DFT results

r²SCAN run on La3Sc3P2As3Sb (space group Cm) (remark: doubtful: it includes the strain energy of another functional's geometry) finished: E_f = -1.53 eV/atom
RPA@PBEsol run on tetragonal TiCoMnSi₂ (space group I4̄m2) (remark: doubtful: it includes the strain energy of another functional's geometry) finished: E_f = -0.38 eV/atom
LDA run on NbZnNO (space group P4/nmm) finished: E_f = -1.02 eV/atom
WC run on orthorhombic In₅Cu₈Ni (space group Amm2) (remark: doubtful: it includes the strain energy of another functional's geometry) finished: E_f = 0.09 eV/atom
PET-OMat-S (machine-learned potential) run on Mg3Hg2S4Te (space group Imm2) finished: E_f = -0.82 eV/atom
r²SCAN run on orthorhombic Cu₂SrO₃ (space group Cmmm) finished: E_f = -1.51 eV/atom
PBEsol run on tetragonal AlNi₅ (space group P4/mmm) finished: E_f = -0.18 eV/atom
OFR2 run on tetragonal NiCo₃Mn₄ (space group P4/mmm) (remark: doubtful: it includes the strain energy of another functional's geometry) finished: E_f = -0.11 eV/atom
RPA@r2SCAN run on hexagonal ordered Ga₀.₅Al₀.₅P (space group P6₃mc) finished: E_f = -0.37 eV/atom
optB86b-vdW run on Pt2NiSi3 (space group R3m) (remark: doubtful: it includes the strain energy of another functional's geometry) finished: E_f = -0.41 eV/atom
r²SCAN run on tetragonal SnCaO₃ (space group P4/mbm) finished: E_f = -2.46 eV/atom
LDA run on tetragonal Cu₇Fe (space group I4/mmm) (remark: doubtful: it includes the strain energy of another functional's geometry) finished: E_f = 0.11 eV/atom